Simulation summary

[PBE] Al₃Ni₂Co (space group Cmmm), (1 0 0) surface plane, film 6.1 angstroms in thickness (remark: doubtful: it includes the strain energy of another functional's geometry): γ_surf = 1.65 J/m^2
[LDA] wurtzite AlN (space group P6₃mc), (10-10) surface plane, film 13.5 angstroms in thickness (remark: doubtful: it includes the strain energy of another functional's geometry): γ_surf = 2.44 J/m^2
[PBEsol] SnHfSr₂O₆ (space group I4/m), (1 0 0) surface plane, film 11.4 angstroms in thickness: γ_surf = 1.29 J/m^2
[PBEsol] rutile MgF2 (space group P42/mnm), (001) surface, 13.7 Å film: γ_surf = 1.03 J/m^2